Simulation summary

| compound | symmetry | system | theory | remark | result |
|---|---|---|---|---|---|
| hydroxylated m-HfO₂(1̄11) with terminal and bridging OH coverages of 2.3 and 2.3 nm⁻² | - | N atom (in C6H18N3Zr; bonded to 2 C and Zr, and to Hf of the surface; one of 2 alike) of the adsorbed product of the step O-H* + Zr(NMe2)4 → O-Zr(NMe2)3* + HNMe2, adsorbed at an areal density of 0.76/nm² | r2SCAN ΔSCF on r2SCAN+rVV10 geometries | not checked against measurements; the product may have lower forms | ΔEb(N 1s) vs. gas-phase Zr[N(CH3)2]4 (N bonded to 2 C and Zr) 0.19 eV; initial-state contribution to the N 1s core-level shift relative to N bonded to 2 C and Zr in gas-phase Zr(NMe2)4 1.21 eV; final-state (screening) part of the N 1s shift (relative to N bonded to 2 C and Zr in gaseous Zr(NMe2)4) -1.02 eV |
| HfZrO4 | Pc | Au on Hf's site, an ordered alloy, in its lowest form at each charge | HSE06 hybrid DFT | not checked against measurements | formation energy change ΔE_form at the VBM for defect charge +1 and a -1.5% hydrostatic change in cell volume 60 meV; formation energy change ΔE_form at the VBM for defect charge +1 and a +1.5% hydrostatic change in cell volume -80 meV; formation enthalpy change of the defect in charge state +1 with -2% equibiaxial strain in the (001) plane, Fermi energy at the valence-band edge 86 meV; formation enthalpy change of the defect in charge state +1 with +2% equibiaxial strain in the (001) plane, Fermi energy at the valence-band edge -214 meV; strain-induced shift in formation energy for charge state q = +1 with EF at the valence band maximum, uniaxial stress along [100], ε = -1% 80 meV; strain-induced shift in formation energy for charge state q = +1 with EF at the valence band maximum, uniaxial stress along [100], ε = +1% -94 meV |
| gas-phase dissociation V(NEtMe)2⁻ → V(NEtMe) + NEtMe⁻ | - | - | ωB97M-V//ωB97X-D3(BJ) | not checked against measurements | dissociation energy at 0 K 2.95 eV |
| hydroxylated hexagonal La₂O₃(0001) (10.0 OH/nm²) | - | reaction OH* + BuSH → SBu* + H2O (BuSH = butanethiol), 1.20 nm² slab cell, gas phase at 10 Pa | transition-state theory on r2SCAN+rVV10 | not checked against measurements; an upper limit; the slab has a lower form; the surface has many forms, and lower ones may exist | Arrhenius activation energy for desorption of the gaseous product at 250 °C 0.76 eV; log10(ν_des / s⁻¹) of the gaseous product at 250 °C 16.3; log10 of the first-order rate constant for desorption of the gaseous product in s⁻¹ at 250 °C 9.0 |
| polar orthorhombic (Pca21) HfO2 with La on 12.5% of the cation sites and Mo on 6.25% of the cation sites | - | stress-free, one quasi-random Hf26La4Mo2O64 cell | r2SCAN+rVV10 | - | effective CN of La 6.8; mean interatomic distance from La to its bonded neighbors 2.380 angstrom; effective CN of Hf 6.5; mean interatomic distance from Hf to its bonded neighbors 2.130 angstrom; effective CN of Mo 4.9; mean interatomic distance from Mo to its bonded neighbors 1.887 angstrom |
| CoSi₂ | Fm3̄m, No. 225 | isolated 1.53 nm thick (111) slab, 15-atomic-layer slab, Si-terminated on both sides, unrelaxed spacing of 0.77 Å to the subsurface Co layer | r2SCAN meta-GGA | this method missed its lab check on elements' work functions | work function 5.23 eV |
| α-In₂Se₃-type In₂S₃ monolayer | - | under +4% biaxial strain, relaxed from a polar initial structure, fourfold-coordinated metal at the bottom and sixfold-coordinated metal on top | r2SCAN meta-GGA | not checked against measurements | cell parameter a 4.044 angstrom; thickness from atomic positions (z_max − z_min) 6.14 angstrom; height of the middle anion above the metals' mean 0.404 Å; out-of-plane polarization P_2D (positive upward) -13.47 pC/m; change in electrostatic potential from the vacuum below to the vacuum above -1.521 V; mean in-plane 2D stress (positive if tensile) 4.08 N/m |
| Si(100)-(2×1), with one H on each dimer atom | - | O atom (in C2H5O; bonded to C, and to Si of the surface) of reacted MeCHO (turned into C2H5O (with H from the slab, on Si)), coverage 0.85 per nm² | PBEsol ΔSCF on r2SCAN+rVV10 geometries | other products may be lower | BE(O 1s) relative to E_vac of the surface prior to adsorption (single-line experimental calibration) 536.29 eV |
| F on O's site in amorphous In-Ga-Zn oxide (In:Ga:Zn = 1:3:2) | - | at an O site originally bonded to Ga at 1.79 Å, Zn at 1.94 Å, Zn at 2.10 Å, In at 2.41 Å | HSE06 hybrid DFT | a learned potential made the glass; not checked against measurements; one site in one model; the ion has left its site, so it's more like an interstitial near a neutral vacancy | (-1/+1) CTL below the CBM -0.32 eV |
| Al(CH₃)₂* dissociation into Al(CH₃)* and CH₃* on Ru(101̄1) | - | - | RPBE//rev-vdW-DF2 | - | energy barrier for the surface reaction from the adsorbed initial state 0.03 eV |
| SiFI* on Si-terminated TiSi₂(021) (C49 phase, cell with a < c < b) | - | - | RPBE//rev-vdW-DF2 | the same calculation in rev-vdW-DF2 missed its lab check | formation energy ΔEf with respect to gaseous HF, SiH₄, HI and H₂ -1.98 eV |
| 4H-SiC | P6₃mc, No. 186 | Moᵢ defect, most stable geometry for each charge state | HSE06 hybrid DFT | the spin is unsure; not checked against measurements | ΔV_rel (q = +2, EF = EV) 14.2 Å^3; relaxation volume (charge state +2, electron reservoir at the CBM) 15.0 Å^3; strain derivative of the defect formation energy, dE_f/dε, for biaxial tension in the (001) plane, q = +2, EF at the VBM -523 meV/%; dE_f/dε for uniaxial stress ∥ [100] (ε > 0 in tension, q = +2, EF = E_VBM, min. over orientations) -234 meV/%; max. dE_f/dε over orientations (uniaxial stress ∥ [100], tensile ε > 0, q = +2, EF = E_VBM) -193 meV/% |
| α-cristobalite SiO₂(101) surface with 4.9 single silanol groups per nm² | - | surface O atom (bonded to Si, and to In of the adsorbate; 0.3 Å below the adsorbate-free surface's top heavy atom) beside reacted InMe2(OiPr) (turned into C5H14InO (with H from the slab, on O)), adsorbed at an areal density of 0.61/nm² | PBEsol ΔSCF on r2SCAN+rVV10 geometries | its lab check passed, but had no case like this; other products may be lower | BE(O 1s) relative to E_vac of the surface prior to adsorption (single-line experimental calibration) 535.87 eV; ΔEB(O 1s) relative to the substrate line -2.07 eV |
| YSi | Cmcm, No. 63 | substitutional Cl (Cl_Si) in the off-centre configuration | r2SCAN + defect scattering theory | not checked against measurements | orientationally averaged specific residual resistivity (dilute limit) 39.1 μΩ cm per at.%; dilute-limit defect resistivity per at.% for current along a 61.2 μΩ cm per at.%; dρ_0,b/dc (c → 0) 44.6 μΩ cm per at.%; out-of-plane (c-axis) residual resistivity per at.%, dilute limit 11.6 μΩ cm per at.% |
| pristine (1̄11) facet of monoclinic-phase ZrO₂ | - | ordered monolayer of the alcohol C12H26O (R-OH → RO* + H*, R = dodecyl, H* on a surface anion), 4.51 molecules/nm², 2 per cell | rev-vdW-DF2 | this kind of calculation missed its lab check; such tilts were far too large; protons moved, so the layer isn't quite the equation's product | average chain tilt angle with respect to the surface normal 41 degrees |
| O vacancy with 2 Al in place of Hf and Zr beside it near the interface of orthorhombic Hf0.5Zr0.5O2(100) on amorphous SiO2 | - | 0.3 Å beyond interface 1, inside orthorhombic Hf₀.₅Zr₀.₅O₂ | r2SCAN meta-GGA | one site in one model; a metastable level in HSE06; the same calculation in HSE06 missed its lab check | thermodynamic transition level (+2/+1) with respect to the valence band maximum of orthorhombic Hf₀.₅Zr₀.₅O₂ 1.00 eV; thermodynamic transition level (+1/0) with respect to the valence band maximum of orthorhombic Hf₀.₅Zr₀.₅O₂ 0.44 eV; thermodynamic transition level (-1/-2) with respect to the valence band maximum of orthorhombic Hf₀.₅Zr₀.₅O₂ 2.59 eV |
| a-InGaZnO₄ (cooling rate 270 K/ps) | - | In atom (neighbours O at 2.04, 2.11, 2.15, 2.16 and 2.21 Å; nearest metal In at 3.13 Å; 2.56 Å from the defect) at an O vacancy (charge +1; the missing O was bonded to 2 In and 1 Ga; nearest metals Ga at 2.0 Å, In at 2.3 Å, In at 2.6 Å, Zn at 2.8 Å and In at 3.1 Å) | HSE06 on r2SCAN geometries | a learned potential made the glass; this form is never the stable one in HSE06 | atomic s spin population ρs in the PAW sphere 0.005 electrons; atomic p spin population (PAW sphere) 0.003 electrons; l = 2 spin population in the atom's PAW augmentation sphere 0.002 electrons |
| bare molybdenum(110) | - | MoO2Cl2 adsorbed on a full inhibitor layer of trimethylamine (bound by NMe3 → C3H8N* + ½ H2; 3.3 per nm²), less one molecule per cell,, 1.54 nm² surface unit cell | rev-vdW-DF2//r2SCAN+rVV10 | not checked against measurements; a better pose may have been missed; its electronic state is in doubt | adsorption energy of the intact molecule, negative when bound -4.08 eV |
| CH₃NH(a) → CH₃N(a) + H(a) on CoAl(110)-Al/Co | - | - | optB88-vdW//rev-vdW-DF2 | not checked against measurements | reaction energy with each species adsorbed separately -0.74 eV |
| initially clean amorphous Al₂O₃ after adsorption of 5.4 HCl/nm² | - | surface unit cell of 1.11 nm² | r2SCAN+rVV10 | a rebuilt layer, which a real surface needn't reach; one patch of a glass that a learned potential made | vacuum level shift relative to the unmodified surface, referenced to the electrostatic potential deep in the slab 1.35 eV |
| a shorted capacitor of wurtzite Al0.75Sc0.25N (0001) between Cu(111) electrodes | - | 8 cation planes thick, ordered alloy with zigzag chains of the rarer cation, fcc Cu strained to fit the film, abrupt single-domain model, planes counted from the interface that the polarization points away from | r2SCAN+rVV10 | not checked against measurements | LDOS at EF (cation plane 1) 0.0089 per eV per cation; LDOS at EF (cation plane 2) 0.0020 per eV per cation; LDOS at EF (cation plane 3) 0.00017 per eV per cation; LDOS at EF (cation plane 4) 4.5e-05 per eV per cation; LDOS at EF (cation plane 5) 0.00015 per eV per cation; LDOS at EF (cation plane 6) 0.00067 per eV per cation |
| bare wurtzite ZnO(10-10) | - | recoil ejection of O from the surface, outermost O atom with 3 O-Zn bonds to the surface, 7.07 eV recoil along the outward surface normal, 1.34 nm² cell, 0 K, single trajectory | r2SCAN molecular dynamics | - | maximum restoring force on the O atom 4.47 eV/Å; upward displacement of the O atom at maximum force 1.07 angstrom; polar emission angle as the O comes clear of the surface 42 degrees; lateral kinetic energy of the O atom as it clears the surface 0.32 eV; slab kinetic energy as the O atom clears the surface 0.37 eV; greatest atomic displacement in the substrate at the instant the recoiling O escapes 0.55 angstrom |
| P6₃mc phase of ZnO with 1.39% of its zinc atoms replaced by germanium (5.9×10²⁰ cm⁻³) | - | without spin-orbit coupling, periodic arrangement of neutral dopant atoms, undoped bulk r2SCAN cell dimensions | TASK on r2SCAN geometries | the same calculation in HSE06 missed its lab check | calculated band-gap change ΔEg for jellium electron doping of the pure host to the same carrier concentration -0.061 eV; optical band gap widening (undoped host, same electron concentration, jellium background) 1.230 eV; Drude effective mass of the pure host with as many conduction electrons on a homogeneous positive background 0.458 m0; unscreened plasma energy ħω_p of the undoped host at the same electron density in jellium 1.88 eV |
| single Mo-for-Cu substitution 1.0 Å under the terminating Al plane of θ-CuAl₂(001) | - | - | rev-vdW-DF2 | this method missed its lab check on pure metals | substitutional energy of Mo at the Cu site (μ_Mo and μ_Cu from the pure solids) 0.72 eV; energy of the impurity at this site relative to the same kind of site 3.5 Å deep (negative means more stable here) -0.71 eV |